Simulation summary

binary-encounter-Bethe (BEB) theory on G0W0 levels//ωB97X-D3(BJ) run on gaseous Sb(iPr)Cl2, name: dichloro(isopropyl)antimony (remark: not checked against measurements) finished: total electron-impact ionization cross section at 10 eV = 0.108 Å², total electron-impact ionization cross section at 12 eV = 0.695 Å², total electron-impact ionization cross section at 15 eV = 3.28 Å², total electron-impact ionization cross section at 20 eV = 8.21 Å², total electron-impact ionization cross section at 30 eV = 14.8 Å², total electron-impact ionization cross section at 50 eV = 19.7 Å²
rev-vdW-DF2 run on dissociation of adsorbed CH3CH(CH3)OH into adsorbed CH3CH(CH3)O and H on Si/Ti-terminated C54 TiSi2(131) (a < b < c setting) (remark: this method missed its lab check) finished: reaction barrier measured from the adsorbed reactant = 0.49 eV, transition-state energy relative to the gas-phase reactant = -0.99 eV
harmonic transition-state theory on r2SCAN+rVV10//rev-vdW-DF2 run on elementary step SiIN(C(CH3)(NCH3))(CH3)* → I* + SiN(C(CH3)(NCH3))(CH3)* on Ni/Si-terminated NiSi(010), axis setting b < a < c (remark: the same calculation in rev-vdW-DF2 missed its lab check on barriers) finished: log10 of the rate constant of the forward reaction in s⁻¹ at 200 °C = 11.8, log10 of the rate constant of the forward reaction in s⁻¹ at 300 °C = 11.9, log10 of the rate constant of the forward reaction in s⁻¹ at 400 °C = 11.9, log10(k_rev/s⁻¹) at 300 °C, per site at unit coverages = 8.8
rev-vdW-DF2 run on hydroxylated alpha-Al2O3 (0001) carrying 15.3 × 10¹⁴ bridging OH/cm², band of the symmetric Al-C stretch of CH3 bonded to Al (3 modes per cell) at the reacting site after the step O-SiMe3* + Al2Me6 → O-Al2Me5* + SiMe4 (earlier: SiMe3(NMe2) binds at O-H and loses NMe2 as HNMe2), in-plane cell area of 1.4 nm² (remark: not checked against measurements; the product may have lower forms; less sure, as it couples to atoms that were held) finished: infrared intensity I_⊥ (per cell, field perpendicular to the surface plane) = 19 km/mol
r²SCAN run on amorphous oxide with a metal composition of In:Ga:Zn = 1:3:6, O atom (bonded to 1 Ga and 2 Zn; 2.99 Å from the defect) at an O vacancy (charge 0; the missing O was bonded to 1 Ga and 3 Zn; nearest metals Ga at 1.6 Å, Zn at 1.6 Å, Zn at 2.1 Å, Zn at 2.4 Å and Ga at 3.4 Å) (remark: not checked against measurements; a learned potential made the glass; with the core hole its sign may differ) finished: initial-state ΔBE(O 1s) vs. the O mean in the defect-free film = -0.21 eV, initial-state chemical shift of the O 1s XPS binding energy from the same atom's defect-free value = -0.23 eV
rev-vdW-DF2 run on bare Pt(111) substrate, ordered monolayer of the phosphonic acid C6H6F9O3P (R-PO(OH)2 → RPO3H* + ½ H2, R = 1H,1H,2H,2H-perfluorohexyl), molecules packed at 2.5 per nm², 1 to a cell finished: gauche defect count of the molecular tails = 0 per cell, ⟨N_bonds⟩ (molecule–surface) = 2 per molecule, average distance from the adsorbate's O to the surface Pt atoms it is bonded to = 2.15 Å
r2SCAN+rVV10//rev-vdW-DF2 run on H atom adsorbed on Mo(110) at a CO precoverage of 12.5 nm⁻², in-plane cell area 1.12 nm² (remark: the same calculation in rev-vdW-DF2 missed its lab check on clean surfaces) finished: formation energy E_f with respect to gaseous H2 = -0.81 eV, E_ads − E_ads(clean surface), positive if weaker = 0.00 eV
transition-state theory on ωB97M(2)//PBE0-D3(BJ) run on gas-phase reaction GaH2Me → GaH + CH4 (remark: not checked against measurements) finished: base-10 logarithm of the high-pressure limiting rate constant (in s⁻¹) at 200 °C = -17.3, base-10 logarithm of the high-pressure limiting rate constant (in s⁻¹) at 300 °C = -11.8, base-10 logarithm of the high-pressure limiting rate constant (in s⁻¹) at 400 °C = -8.0
r2SCAN+rVV10//rev-vdW-DF2 run on reaction AlCpCl2* → AlCl2* + (Cp)* on Al/Cu-terminated η2-CuAl(001) (axes b < c < a) (remark: this method puts whole depositions too far uphill) finished: reaction energy relative to isolated adsorbed species, without coadsorbate interactions = 0.17 eV
HSE06 ΔSCF on r2SCAN+rVV10 geometries run on bare (010) β-Ga2O3, surface Ga atom (bonded to 3 O, and to Cl of the adsorbate; 0.2 Å below the adsorbate-free surface's top heavy atom) beside reacted HCl (split into Cl (on Ga) and H (on O)), at a coverage of 0.73/nm² (remark: its lab check passed, but had no case like this; the surface is metastable, as it has a lower form; other products may be lower) finished: Ga 2p3/2 core-level shift with respect to the substrate line = -0.05 eV
r2SCAN+rVV10 run on a single V adatom on Si(100)-(2×1), with one Cl on each dimer atom (remark: this method missed its lab check on barriers; a lower site may have been missed; the adatom is metastable, as it's lower once it enters or rearranges the surface; it may sink or react before it hops; may depend on the cell and k-mesh) finished: hopping barrier along the easiest diffusion direction = 0.987 eV
r2SCAN+rVV10 on r2SCAN geometries run on interstitial Ca atom in Si-rich hydrogenated amorphous silicon nitride (a-SiN:H) containing 13 at.% H, charge state q = 0, arithmetic mean over cells (remark: not checked against measurements; the glass is a bond-switching model; charge or spin leaves the guest in some cells; a lower path may be missing) finished: barrier for 10 Å migration out of its deepest site = 2.41 eV